Simulation summary

Crystal & Space group & System & Theory & Remark & Result & experiment \\
\hline
monoclinic IrWO$_{5}$ & Pm, No. 6 & - & DFT (r2SCAN) & - & electronic DOS in a window of about ±0.4 eV centered on the Fermi energy 0.246 states/eV per atom & - \\
rhombohedral GaInO$_{3}$ & R3c, No. 161 & - & HSE06@PBE & - & calculated E$_{gap}$ 3.30 eV & GaInO3 (β-Ga2O3 type, C2/m): band gap 3.3 eV (approximate) \\
ordered CdS$_{0.25}$Se$_{0.25}$Te$_{0.5}$ & R3m & $\mathrm{Sb_{Te}}$ defect (site 2 of 2), 1 out of 8 & LAK & doubtful: the moment doesn't fit the electron count, so bands are partly filled on this k-mesh & total spin moment m$_{s}$ of the cell 0.769 Bohr magnetons; highest spin moment of any atom 0.179 Bohr magnetons & - \\
tetragonal GaAl$_{2}$P$_{3}$ & I-4m2, No. 119 & - & DFT-PBE & - & average volume per atom 20.9 Å³ per atom & - \\
hexagonal ZrMoN$_{2}$ & P-6m2, No. 187 & (11-20) surface plane, 8.9 Å film & DFT-PBE & - & electron work function 3.65 eV & - \\
cinnabar-type HgSe & - & (10-10) surface plane, 6.1 Å film & DFT (LDA) & - & CBM depth below vacuum 4.83 eV & - \\
cubic Laves phase HfW$_{2}$ & - & Re on the W site (ReW), 1 in 16 & DFT-PBEsol & - & electronic DOS in a window of about ±0.4 eV centered on the Fermi energy 0.441 states/eV per atom & - \\
hcp Ag & - & (0001) surface plane, 4.8 Å film & DFT (LDA) & doubtful: it includes the strain energy of another functional's geometry & E$_{surf}$ 1.15 J/m2 & Ag (Fm-3m): mean surface energy 1.12 J/m² (at the melting point) \\
monoclinic AuCo$_{2}$NiSn$_{4}$ & P2/m, No. 10 & - & PET-OMat-S (machine-learned potential) & - & average volume per atom 18.7 Å³ per atom & - \\
orthorhombic PtNiSi$_{2}$ & Pmc2$_{1}$, No. 26 & (1 1 0) surface plane, 8.8 Å film & DFT (r2SCAN) & - & electronic DOS in a window of about ±0.2 eV centered on the Fermi energy 0.355 states/eV per atom & - \\
monoclinic Mg$_{2}$CdZnTe$_{4}$ & Cm, No. 8 & neutral Te vacancy (VTe) (next to 3 Mg and 1 Zn), 32-atom cell & DFT-PBE & - & average outward relaxation of the first-neighbor shell around the defect -0.204 Å; maximum host-atom displacement 0.779 Å & - \\
Fe & Fm-3m & (111) surface, 17.7 Å film & EAM (force field) & - & E$_{surf}$ 2.16 J/m2 & Fe (phase not stated): mean surface energy 2.1 J/m² (generally measured just below melting point) \\
monoclinic Ge$_{2}$N$_{2}$O & Cm, No. 8 & neutral O vacancy (VO), 30-atom cell & HSE06@PBE & - & calculated largest spacing between adjacent energy levels near the Fermi level 3.990 eV; calculated energy of the lowest unoccupied state relative to the highest occupied state 3.990 eV & - \\
hexagonal ordered Ta$_{0.5}$Nb$_{0.5}$N & P-6m2, No. 187 & (11-20) surface plane, 7.3 Å film & DFT-PBE & - & electronic DOS in a window of about ±0.2 eV centered on the Fermi energy 0.485 states/eV per atom & - \\
monoclinic SnSSe & C2/m, No. 12 & 2D form, 2 layers & hybrid DFT (HSE06) & - & calculated minimum direct band gap 1.770 eV & - \\
TaAl4 & C2/m & - & DFT-PBE & - & a 5.116 Å; lattice parameter b 2.978 Å; lattice constant c 11.28 Å; mass per unit volume 5.651 g/cm³; nearest-neighbor distance averaged over all atoms 2.789 Å; average nearest-neighbor distance around Ta (CN = 12) 2.899 Å & - \\